When polar orthorhombic (Pca21) Hf0.5Zr0.5O2 with Ge on 3.12% of the cation sites and Ti on 3.12% of the cation sites (stress-free, one quasi-random Hf15Zr15GeTiO64 cell, single domain, axis 1 the long one and 3 along the polarization as counted from fluorite) is calculated with r2SCAN+rVV10 (remark: not checked against measurements), the piezoelectric coefficient e33 is -1.86 C m⁻², the piezoelectric coefficient e31 is -2.60 C m⁻², the piezoelectric coefficient e32 is -2.04 C m⁻², the piezoelectric coefficient e15 is -0.46 C m⁻² and the piezoelectric coefficient e24 is 0.80 C m⁻². When polar orthorhombic HfO₂ (space group 29) with cation-site Sr at 3.12% and compensating O vacancies on 1.56% of the O sublattice ((001) film at -3% biaxial strain, one quasi-random Hf31SrO63 cell, single domain, axis 1 the long one and 3 along the polarization as counted from fluorite) is calculated with r2SCAN+rVV10 (remark: not checked against measurements; functionals disagree widely), the piezoelectric coefficient e33 is -0.62 C m⁻². We ran r2SCAN+rVV10 on Si-doped wurtzite Al₀.₇₅Sc₀.₂₅N with Si on 6.25% of cation sites and charge-compensating vacancies on 2.08% of cation sites ((0001) film at +1% biaxial strain, one quasi-random Al32Sc12Si3N48 cell, single domain) (remark: not checked against measurements) and found that its piezoelectric coefficient e33 is 2.52 C m⁻², its piezoelectric coefficient e31 is -0.55 C m⁻², its piezoelectric coefficient e15 is -0.20 C m⁻² and its piezoelectric modulus e31,f of a laterally clamped film is -1.90 C m⁻². We ran PBEsol on polar orthorhombic HfO₂ (space group 29) with cation-site Ca at 3.12% and compensating O vacancies on 1.56% of the O sublattice ((001) film at -1% biaxial strain, one quasi-random Hf31CaO63 cell, single domain, axis 1 the long one and 3 along the polarization as counted from fluorite) (remark: not checked against measurements) and found that its piezoelectric coefficient e33 is -0.95 C m⁻², its piezoelectric coefficient e31 is -0.95 C m⁻², its piezoelectric coefficient e32 is -1.36 C m⁻², its piezoelectric coefficient e15 is -0.09 C m⁻² and its piezoelectric coefficient e24 is 0.69 C m⁻².